Calculated properties

Within r²SCAN, RhAsTe in P2_13, cubic (absolute temperature 600 K) is found to have a lattice thermal conductivity of 9.2 W/(m K), an isotopically pure lattice thermal conductivity of 9.4 W/(m K), a lattice thermal conductivity in 100 nm grains of 6.1 W/(m K), a lattice thermal diffusivity of 4.5 mm²/s, an isochoric heat capacity of 2.05 MJ/(m³ K) and a heat capacity weighted anharmonic linewidth percent of frequency of 0.52.

Within r²SCAN, LiBr·H2O in Cmcm, orthorhombic is found to have a strongest infrared line of 3538 cm-1, a strongest infrared line's intensity of 967 km/mol, a total infrared intensity of 3343 km/mol and a highest polar longitudinal frequency of 3577 cm-1.